DFT results

Ba2LuFeO6 (#225) was studied in r²SCAN (remark: not the ground state), where its lowest q = 0 optical phonon frequency ν_opt (minus sign if imaginary) equals 123.9 cm^-1.